DFT results

[r²SCAN] Mo [#229], Al diffusion via vacancies, on Mo's site, paired with a vacancy of Mo (remark: not checked against measurements): migration barrier (in all three dimensions) = 1.48 eV, top of the highest hop in which the guest moves (above the lowest guest-vacancy pair) = 0.79 eV, solute-vacancy binding energy (positive if they attract) = 0.07 eV
[r2SCAN ΔSCF on r2SCAN+rVV10 geometries] bare Ru(0001), C atom (in C3H9Si; bonded to 3 H and Si) of reacted SiHMe3 (split into C3H9Si (on Ru) and H (on Ru)), coverage 0.99 per nm² (remark: not checked against measurements; other products may be lower): core-level C 1s binding-energy shift (relative to C bonded to 3 H and Si in gaseous SiHMe3, after adding the adsorbate-free surface's work function) = -1.30 eV, initial-state part of the C 1s shift (relative to C bonded to 3 H and Si in gaseous SiHMe3, after adding the adsorbate-free surface's work function) = 0.89 eV, final-state (screening) part of the C 1s shift (relative to C bonded to 3 H and Si in gaseous SiHMe3, after adding the adsorbate-free surface's work function) = -2.19 eV
[HISS + transition-state theory with r2SCAN prefactors] oxygen vacancy in amorphous indium–gallium oxide (In:Ga atomic ratio 3:1), 180-atom sample no. 5 (remark: a learned potential made the glass; not checked against measurements; corrected for the glass's own relaxation): log10 of the defect's diffusivity in cm²/s (charge +2, at 100 °C) = -25.8, log10 of the defect's diffusivity in cm²/s (charge +2, at 200 °C) = -20.3, log10 of the defect's diffusivity in cm²/s (charge +2, at 300 °C) = -16.8, log10 of the defect's diffusivity in cm²/s (charge +2, at 400 °C) = -14.4
[r2SCAN+rVV10] free-standing (100) slab of antipolar orthorhombic (Pbca) ZrO2 with 6 cation layers, indexed on a 10.1 × 5.3 × 5.1 Å cell, with 3 H2O taken up on each face per 27 Å² cell (remark: not checked against measurements): mean Bader charge of H2O bound to no cations (at the surface) = 0.00 e
[r²SCAN] 4H-SiC, C self-interstitial next to substitutional P on the C site, 4H polytype, charge -1, on the C site with 4 Si at 1.88 to 1.90 Å, atom: Si with 3 C at 1.79 to 1.87 Å and 1 P at 2.16 Å, 2.2 Å from the defect: Bader charge of Si (ground state) = 2.68 e, change in the Bader charge of Si (from the perfect crystal) = -0.05 e
[PBE0-D3(BJ)//ωB97X-D3(BJ)] gaseous Pd(O2CH)2, name: bis(formato)palladium (remark: not checked against measurements): vertical ionization energy = 9.97 eV, adiabatic ionization energy = 9.89 eV, vertical electron affinity = 1.27 eV, adiabatic electron affinity = 2.43 eV, anion vertical detachment energy = 3.55 eV
[r2SCAN+rVV10] bare (010) face of beta-phase Ga2O3, top Ga atom (originally bonded to 3 O) carrying 1 acnac (the surface has 1 H on its O atoms; acnac = 4-iminopent-2-en-2-olate), 1.37 nm² cell (remark: the surface is metastable, as it has a lower form): Bader charge of the Ga atom = 1.94 e, total Bader charge of the ligands = -0.57 e, outward displacement of the Ga atom = 0.47 Å, length of the Ga atom's shortest bond to the surface = 1.80 Å, number of the Ga atom's remaining bonds to the surface = 3
[r2SCAN+rVV10 on rescaled rev-vdW-DF2 geometries] Ru/Si-terminated CsCl-type RuSi(110) with one Ru atom replaced by Ge at a depth of 2.2 Å (remark: the same calculation in rev-vdW-DF2 missed its lab check on pure metals; metastable, as a structure with a displaced host atom lies lower): substitution energy (Ge taken from solid Ge, Ru returned to solid Ru) = 3.59 eV, segregation energy (from the like site 4.2 Å deep, negative if this site is favored) = -1.02 eV
[binary-encounter-Bethe (BEB) theory on Hartree-Fock orbitals with an ωB97M-V threshold] gaseous CF3CHFCHF2, name: 1,1,1,2,3,3-hexafluoropropane (remark: not checked against measurements; its ionization threshold is unsure): total electron-impact ionization cross section at 200 eV = 9.52 Å², total electron-impact ionization cross section at 500 eV = 6.42 Å², total electron-impact ionization cross section at 1000 eV = 4.12 Å²
[r2SCAN+rVV10] Si(100)-2×1 fully covered by H–Si–Si–OH dimers with the same orientation along the row, reaction Mo(CO)6 → Mo(CO)5* + CO, 1.18 nm² cell: Mo-O distance at the transition state (a bond that the reaction forms) = 2.75 Å, Mo-C distance at the transition state (a bond that the reaction breaks) = 2.75 Å, lower bound on the transition state's imaginary frequency = 129 cm-1, zero-point correction to the transition-state energy (relative to the separated reactants) = -0.01 eV
[LAK ΔSCF on r2SCAN geometries] amorphous indium-zinc oxide (1:1 In:Zn), O atom (neighbours Zn at 1.87 Å (which has 4 O), Zn at 1.91 Å (4 O), In at 2.00 Å (5 O)), defect-free, quenched sample 1 (remark: not checked against measurements; a learned potential made the glass): core-level O 1s binding-energy shift (relative to its element's mean in the defect-free film) = -0.17 eV
[ωB97X-D3(BJ)] gaseous ZrCl3(O2CH)⁺, doublet, cation of: trichloro(formato)zirconium: zero-point energy = 0.755 eV, lowest harmonic wavenumber = 43 cm-1, highest harmonic wavenumber = 3167 cm-1